Calculated properties

## tantalum-containing Σ = 3 (112)[1-10] symmetrical tilt boundary in face-centred cubic Ir, GB solute coverage = 1.38 atoms nm⁻²
RPBE results
remark: the same calculation in r2SCAN missed its lab check; the solute's site lies off the boundary plane
segregation energy at the most stable site, relative to the most stable site in bulk Ir (negative = bound): 0.14 eV